Simulation summary

[rev-vdW-DF2] Ta(NtBu)(NEt2)3 adsorbed on bare W(110), molecular adsorption, coverage 0.67 nm⁻²: shortest adsorbate–surface Ta–W distance = 2.95 Å
[optB88-vdW//rev-vdW-DF2] *SiI2CH3 → *CH3 + *SiI2 on the Si-terminated (112) facet of tetragonal-phase WSi2 (remark: the same calculation in rev-vdW-DF2 missed its lab check; only an estimate, as no saddle converged): ETS − EIS, with the adsorbed reactant as initial state = 1.11 eV